First-principles data

According to r²SCAN, orthorhombic Ag2MnSbS4 [Pmn21, orthorhombic] has a distance between the nearest manganese and sulfur atoms of 2.33 angstrom, a distance between the nearest antimony and sulfur atoms of 2.45 angstrom and a distance between the nearest silver and sulfur atoms of 2.54 angstrom.
According to r2SCAN+rVV10, monoclinic CsRbAgAs [P21/m, monoclinic] has a distance between the nearest silver and arsenic atoms of 2.53 angstrom, a distance between the nearest rubidium and arsenic atoms of 3.56 angstrom and a distance between the nearest cesium and rubidium atoms of 3.66 angstrom.
According to r2SCAN+rVV10, monoclinic Au(AsF6)F [P21/c, monoclinic] has a distance between the nearest arsenic and fluorine atoms of 1.70 angstrom and a distance between the nearest gold and fluorine atoms of 2.06 angstrom.
At the r²SCAN level, rhombohedral Sc8NSe4S3 [R-3m, rhombohedral] shows a distance between the nearest scandium and nitrogen atoms of 2.31 angstrom, a distance between the nearest scandium and sulfur atoms of 2.53 angstrom and a distance between the nearest scandium and selenium atoms of 2.72 angstrom.